NaCoO2 (Pna21)
functional: r2SCAN+U
E_f: -1.41 eV/atom

Mg2TiTaO6 (P1)
functional: r2SCAN+U
volume: 10.8 Å³ per atom

TlBiO2 (I-4)
functional: r²SCAN
shear modulus μ: 9 GPa
Young's modulus: 24 GPa

Al4AsP3 (Amm2)
functional: MPB, on r2SCAN+rVV10 with the gap of HSE06
remark: the shortest wavelength that was tried
minimum wavelength for anomalous GVD in a waveguide: 688 nm

ZnBe15O16 (P3m1)
functional: r²SCAN
density: 3.32 g/cm3
energy above the convex hull of competing phases: 41 meV per atom
cohesive energy per atom: 6.10 eV/atom

Na4Ag2PbBr4Cl4 (I4/mmm)
functional: r2SCAN+rVV10
density: 4.29 g/cm3
cohesive energy per atom: 3.09 eV/atom

Tb8P2Se7 (P-31m)
functional: r²SCAN
shear modulus μ: 48 GPa
Young's modulus: 118 GPa

Sr4RuO6 (R-3c)
functional: r²SCAN
volume: 14.8 Å³ per atom